{"compound": "Ge/Si(001) heterojunction with Cl incorporated interstitially at the interface", "system": "at a coverage of 0.84 × 10¹⁴ atoms cm⁻²", "method": "r2SCAN meta-GGA", "remark": "another sort of site may lie lower", "segregation energy (from the interior of Ge) [eV]": -0.05}